| Crystal | Space group | Case | Theory | Remark | Result |
|---|---|---|---|---|---|
| trigonal Al5 In1 P1 Sb5 | P3m1 | - | vdW-DF2 | without LO-TO splitting | maximum zone-center phonon frequency (no LO-TO splitting) 386 cm^-1 |
| PuIn2 | Cmmm | +2.25% biaxial strain in the (100) plane, other dimensions held | PBEsol+SOC | not the ground state | theoretical E_g 0.00 eV |
| hexagonal Si2 Zr1 | P6_222 | - | GGA-PBEsol | - | K_0 142 GPa |
| rhombohedral Ba2 Bi1 Cl1 | R-3m | - | SCAN+rVV10 | - | CBM effective mass 0.39 m_e |